At the hybrid DFT (HSE06) level, a missing oxygen atom in α-quartz SiO2 (P3221, no. 154) (charge -1, spin 1/2, about C1 symmetry, nucleus: O with 2 Si at 1.61 to 1.63 Å, 4.23 Å from the atom with the most spin) (remark: a lower, rearranged state exists) shows an isotropic ¹⁷O hyperfine coupling a of -5.24 MHz, an axial ¹⁷O hyperfine coupling b (A∥ = a + 2b) of -0.82 MHz, a quadrupole coupling eQVzz/h of ¹⁷O of -5.23 MHz, a field-gradient asymmetry η of 0.24, a net spin on the atom (in its Voronoi cell) of 0.005 electrons and a net s spin on the atom (in its PAW sphere) of 0.001 electrons.
At the DD-RSH-CAM level, tungsten at the aluminum position in Al7GaN8 (Cm, no. 8) (ordered alloy, Wyckoff position 4b, coordinated by 4 N at an average distance of 1.89 Å) shows a zero phonon line (electron capture at charge +2) of 3.34 eV, a relaxation energy (electron capture at charge +2) of 0.79 eV, a mean phonon energy (electron capture at charge +2) of 96 meV, a lower bound on the Huang Rhys factor (electron capture at charge +2) of 8.3, a classical barrier to nonradiative capture (electron capture at charge +2) of 2.05 eV and an emission peak if radiative (electron capture at charge +2) of 2.55 eV.
At the CCSD(T) with measured sublimation enthalpies and rev-vdW-DF2's formation energy of the solid level, the reaction MoO2Br2(g) + 5 SiH3N(CH3)2(g) → MoSi2(s) + 5 CH3NCH2(g) + SiBr2(g) + 2 SiO(g) + 10 H2(g) shows a reaction enthalpy at 298 K of 6.84 eV.
At the ωB97M-V/SMD//B3LYP-D4 with 12 explicit outer waters level, [Sb(HO2)2(OH)4]⁻ in aqueous solution (octahedral, singlet, ligand bound by 2 O, protonated at O ×2; ligand, in any protonation state: peroxide) shows a total intrinsic atomic orbital charge on the outer waters of -0.29 e.
According to r2SCAN+rVV10//rev-vdW-DF2, the reaction CH3N(CH3)CH2C(CH3)(O)O* → CH3N(CH3)CH2C(CH3)O* + O* on Cu(111) (remark: the same calculation in rev-vdW-DF2 missed its lab check; the top lies below the separated reactants or products) has an activation barrier from the adsorbed reactant of 0.35 eV.
At the r2SCAN+rVV10 on rescaled rev-vdW-DF2 geometries level, the Si-terminated C54 TiSi2(111) slab with Ag substituted at one Si site 4.4 Å below the surface (c > b > a cell setting) (remark: the same calculation in rev-vdW-DF2 missed its lab check on pure metals; the clean surface is partly reconstructed) shows a substitution energy (Ag taken from solid Ag, Si returned to solid Si) of 2.04 eV.
According to r2SCAN+rVV10, the reaction HfCp(NMe2)3 → C11H22HfN3* + H* (by C-H scission; HfCp(NMe2)3 = (cyclopentadienyl)tris(dimethylamido)hafnium) at a full inhibitor layer of ethanol (bound by EtOH → C2H5O* + ½ H2; 6.7 per nm²), less one molecule per cell, on pristine W(110) (1.48 nm² of surface per supercell) (remark: not checked against measurements; a product has no bond to the surface, and might desorb; the inhibitors move aside, over an unknown barrier; the reference layer relaxed to a lower form) has a reaction energy (from the separated reactants to the adsorbed products) of 0.33 eV.
According to DFT (r2SCAN), an ordered alloy with Y on 1 of 8 Ga sites in GaAs (F-43m) (neutral Ga7YAs8 cell of symmetry F-43m, in tension along [111], other stresses relaxed) has a transverse strain (along [1-10], at 13.8% tensile strain) of -2.6 % and a transverse strain (along [1-10], at 15% tensile strain) of -2.7 %.
According to PBEsol at r2SCAN's lattice, interstitial B in monoclinic HfO2 (P21/c) (charge -1, C1 symmetry) has a bond length B-O (at the defect) of 1.409 Å.
According to B3LYP-D4/C-PCM, the fourth transition state in the aqueous cleavage of the Si-O bond of Si(NH2)(OH)2-OSiH3 (a cluster model of silicon oxynitride) by water (helped by H3PO4) (3 further explicit waters, etchant at 1 mol/L, associative path; at this point: Si-O breaks) has a Si-O distance (bond to the leaving group) of 2.321 Å and a magnitude of the imaginary frequency of 162 cm-1.
At the ωB97M-V/SMD//B3LYP-D4 level, the reaction of H2O with Al(OH)2(SbH2)(H2O) in water to give Al(OH)3(H2O) and SbH3 (in pure water, 1 M undissociated molecules, continuum solvation only) (remark: checked against only a few measurements) shows a Gibbs energy of reaction at 25 °C of -87.1 kJ/mol and an electronic energy of reaction of -67.0 kJ/mol.
At the r2SCAN + T-matrix and Boltzmann transport level, tin at the indium position in GaInZnO4 (R3m, no. 160) (modeled as ordered, 1 x 10^20 defects per cm^3 of charge +1, ignoring phonon scattering by free carriers, mean over all directions) (remark: this method missed its lab check on dopants that give free carriers; the defect's scattering is probably a little low; the real, disordered material conducts heat much less well) shows a lattice thermal conductivity at 300 K (with only the defect's force-constant change) of 24.1 W/(m K).
According to transition-state theory on PBE0-D3(BJ), the gas-phase reaction WO2I2 + NH3 → WO2I(NH2) + HI (remark: not checked against measurements; the barrier from the reactants' complex may be much higher) has a log10 of the rate per molecule in s⁻¹ under 100 Pa of the co-reactant (200 °C) of -4.0, a log10 of the rate per molecule in s⁻¹ under 100 Pa of the co-reactant (300 °C) of -2.9 and a log10 of the rate per molecule in s⁻¹ under 100 Pa of the co-reactant (400 °C) of -2.0.
According to HSE06 on r2SCAN geometries, an In atom (neighbours O at 2.09, 2.10, 2.16, 2.17 and 2.18 Å; H at 2.03 Å; nearest metal Zn at 2.99 Å; 2.03 Å from the defect) at an O vacancy holding two H (charge +1; as two H on metals; the missing O was bonded to 2 In and 2 Zn; nearest metals Zn at 1.8 Å, Zn at 2.4 Å, In at 2.5 Å, In at 2.6 Å and Zn at 2.7 Å) in In-Zn-O in the amorphous phase (In:Zn at. ratio 1:3) (remark: a learned potential made the glass; the structure isn't a minimum in HSE06; this method's Ga and In couplings were 30 to 70% too small in two measured radicals; the isotropic part lacks core polarization; this form is never the stable one in HSE06) has an isotropic ¹¹⁵In hyperfine coupling of -143 MHz, a principal ¹¹⁵In hyperfine value (smallest in size) of -97.0 MHz, a principal ¹¹⁵In hyperfine value (middle in size) of -164 MHz and a principal ¹¹⁵In hyperfine value (largest in size) of -168 MHz.
According to CCSD(T) with measured sublimation enthalpies and rev-vdW-DF2's formation energy of the solid, the reaction Ru(C6H6)(chd)(g) + 3 [AlH(CH3)2]2(g) → RuAl6(s) + 2 C6H6(g) + 1/2 H2(g) + 5 CH3(g) + 7 CH4(g) (chd: 1,3-cyclohexadiene) has a reaction enthalpy at 298 K of 3.20 eV.
At the r2SCAN on HSE06 geometries level, copper at an interstitial site in sapphire (Al2O3) (charge +3, spin 1, about S6 symmetry, nucleus: Cu with 6 O at 1.92 Å, part of the defect and with the most spin) (remark: transition-metal guests' couplings missed their lab check; the orbital term is left out, and may be large) shows an axial ⁶³Cu hyperfine coupling b (A∥ = a + 2b) of -7.91 MHz.